{"formula": "Nb5Te4", "sg": "I4/m", "case": "Sb substituting for Nb (7-fold site), 1 in 15", "xc": "PBEsol", "DOS within ~0.4 eV of EF [states/eV per atom]": 0.634}
{"formula": "(010)-oriented Ta₅Mo₃ surface", "sg": "#12", "case": "film thickness 6.4 Å", "xc": "PBEsol", "DOS within ~0.2 eV of EF [states/eV per atom]": 1.229}